| formula | symmetry | system | theory | result |
|---|---|---|---|---|
| La₃YO₆ | R3̄ | La-site vanadium | r2SCAN, against HSE06's band edges | defect donor level below the conduction band edge 2.09 eV; acceptor level position above Ev 3.90 eV; energy separation between the deepest defect level and the nearest band edge 2.60 eV |
| Ti₇In₃ | C2/m | - | r²SCAN | bulk modulus B0 103 GPa |